Simulation summary

Task: estimate the r2SCAN result for an As-for-Hf substitution (As_Hf) in m-HfO₂ (in its lowest form at each charge) (remark: not checked against measurements).
Answer: minimum eigenvalue of the elastic dipole tensor P(q = -1), electron chemical potential at the VBM (positive for a defect that expands the host) 3.7 eV, middle of the three eigenvalues of the elastic dipole P, charge state q = -1, Fermi level pinned at the VBM, P > 0 for expansion 7.7 eV and P_1 in the -1 charge state for E_F = E_v (elastic dipole principal values ordered P_1 ≥ P_2 ≥ P_3, positive for dilatation of the crystal) 12.1 eV